Crystal	Space group	System	Functional	Remark	Result	experimental value
Al4PAs2Sb	No. 25	-	DFT (PBEsol)	-	directional harmonic mean hole mass ⟨1/m_h*⟩⁻¹ 0.345 m_e; shear modulus (VRH average) 37.61 GPa; E_Hill 95.63 GPa; polycrystalline Poisson's ratio ν (Hill average) 0.271; calculated Vickers hardness (empirical relation) 5.679 GPa	-
PbHgSe2	-	sheet, -1.5% biaxial strain in its plane	DFT-LDA	-	directional harmonic mean hole mass ⟨1/m_h*⟩⁻¹ 0.117 m_e; elastic strain energy 3.666 meV per atom; mean in-plane stress (σ_xx + σ_yy)/2 (negative in compression) -1.001 N/m	-
cubic BAs	No. 216	at 3 GPa	DFT-LDA	-	directional harmonic mean hole mass ⟨1/m_h*⟩⁻¹ 0.235 m_e	-
Pb2ZrHfO6	No. 160	under uniaxial strain of +0.8% in the [0001] direction	GLLB-SC	-	directional harmonic mean hole mass ⟨1/m_h*⟩⁻¹ 0.997 m_e	-
HfZrO4	No. 65	+1% equibiaxial strain in (001)	GLLB-SC	-	directional harmonic mean hole mass ⟨1/m_h*⟩⁻¹ 2.325 m_e	-
ScSbTe3	-	2D slab	WC	-	directional harmonic mean hole mass ⟨1/m_h*⟩⁻¹ 0.307 m_e	-
Ba2TiSnO6	Amm2	-	optB88-vdW	doubtful	directional harmonic mean hole mass ⟨1/m_h*⟩⁻¹ 1.299 m_e	-
ZnHgBr4	-	2D slab, +2.4% equibiaxial in-plane strain	DFT (PBEsol)	-	directional harmonic mean hole mass ⟨1/m_h*⟩⁻¹ 0.863 m_e; elastic strain energy 6.005 meV per atom; mean in-plane stress (σ_xx + σ_yy)/2 (negative in compression) 0.977 N/m	-
Sc2AlGaO6	R3	-	DFT (PBEsol)	-	directional harmonic mean hole mass ⟨1/m_h*⟩⁻¹ 1.586 m_e	-
Hf2PtNiSn2	R3m	-	DFT (PBE)	-	directional harmonic mean hole mass ⟨1/m_h*⟩⁻¹ 0.494 m_e	-
Sc2Se2Te	-	2D slab	GLLB-SC	-	directional harmonic mean hole mass ⟨1/m_h*⟩⁻¹ 0.363 m_e	-
BaPbZr2O6	No. 25	-	rSCAN	doubtful	directional harmonic mean hole mass ⟨1/m_h*⟩⁻¹ 1.711 m_e	-
CsLiPb2Cl6	No. 123	-	DFT (PBE)	-	directional harmonic mean hole mass ⟨1/m_h*⟩⁻¹ 0.232 m_e	-
Cd4SeTe3	Cm	-1.2% biaxial strain in the (100) plane	PW91	-	directional harmonic mean hole mass ⟨1/m_h*⟩⁻¹ 0.153 m_e; elastic strain energy 2.084 meV per atom; half-trace of the in-plane stress tensor (compression negative) -0.816 GPa	-
InSc2AlN4	No. 115	under uniaxial strain of -0.75% in the [100] direction	DFT (PBE)	doubtful	directional harmonic mean hole mass ⟨1/m_h*⟩⁻¹ 1.089 m_e	-
scheelite-type NaO4I	No. 88	+3% equibiaxial strain in (001)	DFT-LDA	doubtful	directional harmonic mean hole mass ⟨1/m_h*⟩⁻¹ 3.870 m_e	-
Ge3Si3N8	No. 166	-	rSCAN	-	directional harmonic mean hole mass ⟨1/m_h*⟩⁻¹ 0.820 m_e	-
SbFeO3	P4mm	-	PBE+rVV10L+U	not the ground state	directional harmonic mean hole mass ⟨1/m_h*⟩⁻¹ 0.490 m_e; largest on-site spin moment 4.190 μB	-
Cs2FBr	No. 127	-	DFT (PBEsol)	-	directional harmonic mean hole mass ⟨1/m_h*⟩⁻¹ 1.025 m_e	-
W3MoO12	I4mm	-1.2% biaxial strain in the (001) plane	PW91	doubtful: the gap is so narrow that the bands may be inverted	directional harmonic mean hole mass ⟨1/m_h*⟩⁻¹ 1.587 m_e	-
ZrGe2SiO8	No. 44	at 4 GPa	rSCAN	-	directional harmonic mean hole mass ⟨1/m_h*⟩⁻¹ 1.537 m_e	-
Sc2InN3	No. 71	-	DFT (PBE)	doubtful	directional harmonic mean hole mass ⟨1/m_h*⟩⁻¹ 0.588 m_e	-
Cu2AlGaO4	No. 44	-	DFT (PBEsol)	doubtful	directional harmonic mean hole mass ⟨1/m_h*⟩⁻¹ 2.216 m_e	-
aphthitalite (K3NaS2O8)	-	+2.4% equibiaxial strain in (10-10)	optB88-vdW	doubtful	directional harmonic mean hole mass ⟨1/m_h*⟩⁻¹ 4.103 m_e	-
ScInGa2O6	No. 8	+3% equibiaxial strain in (001)	DFT (PBE)	doubtful	directional harmonic mean hole mass ⟨1/m_h*⟩⁻¹ 3.903 m_e	-
tetragonal HfO2	-	(100) in-plane biaxial strain of -3.6%, no out-of-plane cell relaxation	GLLB-SC	doubtful	directional harmonic mean hole mass ⟨1/m_h*⟩⁻¹ 1.301 m_e	-
BaGeZr2O6	Pmm2	-	DFT (PBEsol)	doubtful	directional harmonic mean hole mass ⟨1/m_h*⟩⁻¹ 3.009 m_e	-
ScInN2	Pmm2	-1.5% biaxial strain in the (001) plane	DFT (PBEsol)	doubtful	directional harmonic mean hole mass ⟨1/m_h*⟩⁻¹ 0.484 m_e	-
Pb3ZrSn2O9	Pmm2	-	mBJ	-	directional harmonic mean hole mass ⟨1/m_h*⟩⁻¹ 0.882 m_e	-
Tl2Y2S3O	No. 6	-2% equibiaxial strain in (001)	DFT (PBE)	-	directional harmonic mean hole mass ⟨1/m_h*⟩⁻¹ 0.425 m_e; elastic strain energy 7.050 meV per atom; half-trace of the in-plane stress tensor (compression negative) -2.294 GPa	-
ZnS	No. 156	under uniaxial strain of -3.6% in the [0001] direction	revTPSS	-	directional harmonic mean hole mass ⟨1/m_h*⟩⁻¹ 0.400 m_e	unstrained ZnS (phase not stated): hole mass = 0.58 m_e (300 K, zincblende and wurtzite not distinguished)
Pb2BiTaO6	No. 25	-	r2SCAN+rVV10	doubtful	directional harmonic mean hole mass ⟨1/m_h*⟩⁻¹ 1.513 m_e	-